{"formula": "Pt3O4", "sg": "Pm-3n", "case": "interstitial O", "xc": "r²SCAN", "binding energy of one added O atom [eV]": -2.66, "volume that one added O atom takes up [Å³]": 8.3, "change of the cell's net moment with one O atom added [μB]": 0.00}